Simulation summary

* Ag4HfMg (Cmmm, orthorhombic): SevenNet-l3i5 (machine-learned potential) Voigt–Reuss–Hill shear modulus 22.60 GPa, aggregate Young's modulus Y (VRH) 62.55 GPa, ν_VRH 0.384, longitudinal wave velocity of the polycrystalline aggregate 3.577 km/s, isotropic aggregate VS 1.553 km/s, Debye temperature from elastic constants 196.6 K
* Cu3Rh (Pmmm, orthorhombic): PET-OMat-S (machine-learned potential) Voigt–Reuss–Hill shear modulus 46.05 GPa, aggregate Young's modulus Y (VRH) 126.6 GPa, ν_VRH 0.375, longitudinal wave velocity of the polycrystalline aggregate 4.859 km/s, isotropic aggregate VS 2.173 km/s, Debye temperature from elastic constants 314.5 K
* SnZnCuTi (Pmmm, orthorhombic): PET-OMAD-S (machine-learned potential) Voigt–Reuss–Hill shear modulus 57.58 GPa, aggregate Young's modulus Y (VRH) 147.1 GPa, ν_VRH 0.277, longitudinal wave velocity of the polycrystalline aggregate 4.865 km/s, isotropic aggregate VS 2.700 km/s, Debye temperature from elastic constants 358.9 K
* AuLiPd6Pt4 (I4/mmm, tetragonal): MACE-MPA-0 (machine-learned potential) Voigt–Reuss–Hill shear modulus 53.94 GPa, aggregate Young's modulus Y (VRH) 145.5 GPa, elastic stiffness coefficient c11 201.7 GPa, elastic stiffness coefficient c12 147.1 GPa, elastic stiffness coefficient c13 135.4 GPa, elastic stiffness coefficient c33 201.8 GPa
* MoTaN2 (Pmma, orthorhombic): MACE-MPA-0 (machine-learned potential) Voigt–Reuss–Hill shear modulus 171.9 GPa, aggregate Young's modulus Y (VRH) 452.7 GPa, ν_VRH 0.317, longitudinal wave velocity of the polycrystalline aggregate 7.312 km/s, isotropic aggregate VS 3.784 km/s, Debye temperature from elastic constants 575.1 K
* K2NaTa3O9 (P-3m1): PBEsol Voigt–Reuss–Hill shear modulus 124.1 GPa, aggregate Young's modulus Y (VRH) 309.5 GPa, elastic stiffness coefficient c11 361.5 GPa, elastic stiffness coefficient c12 109.3 GPa, elastic stiffness coefficient c13 141.7 GPa
* MgRb2CsCl5 (Immm, orthorhombic): PBEsol Voigt–Reuss–Hill shear modulus 9.57 GPa, aggregate Young's modulus Y (VRH) 24.74 GPa, ν_VRH 0.293, longitudinal wave velocity of the polycrystalline aggregate 3.288 km/s, isotropic aggregate VS 1.780 km/s
* MoSi2-type FeAl2 (I4/mmm): r2SCAN Voigt–Reuss–Hill shear modulus 132.8 GPa, aggregate Young's modulus Y (VRH) 314.1 GPa, elastic stiffness coefficient c11 306.4 GPa, elastic stiffness coefficient c12 90.43 GPa, elastic stiffness coefficient c13 114.2 GPa
* SnCuNiMg (F-43m, cubic): PET-OMat-S (machine-learned potential) Voigt–Reuss–Hill shear modulus 33.15 GPa, aggregate Young's modulus Y (VRH) 89.35 GPa, elastic stiffness coefficient c11 112.5 GPa, elastic stiffness coefficient c12 90.14 GPa, elastic stiffness coefficient c44 65.94 GPa, ν_VRH 0.347
* InSr2NaI5Br (P1, triclinic): MACE-MPA-0 (machine-learned potential) Voigt–Reuss–Hill shear modulus 4.77 GPa, aggregate Young's modulus Y (VRH) 12.89 GPa, maximum zone-centre vibrational frequency of the computational cell 131.1 cm-1, mixing energy relative to NaSr2InBr6 and NaSr2InI6 in the R3 structure 1.968 meV per atom, ν_VRH 0.352, longitudinal wave velocity of the polycrystalline aggregate 2.349 km/s
* YScO3 (R-3, rhombohedral): r2SCAN Voigt–Reuss–Hill shear modulus 73.17 GPa, aggregate Young's modulus Y (VRH) 191.3 GPa, elastic stiffness coefficient c11 291.4 GPa, elastic stiffness coefficient c12 145.2 GPa, elastic stiffness coefficient c13 105.0 GPa
* NaBeSb (P-6m2): AM05 Voigt–Reuss–Hill shear modulus 18.88 GPa, aggregate Young's modulus Y (VRH) 48.06 GPa, elastic stiffness coefficient c11 121.4 GPa, elastic stiffness coefficient c12 32.63 GPa, elastic stiffness coefficient c13 2.62 GPa, elastic stiffness coefficient c33 45.97 GPa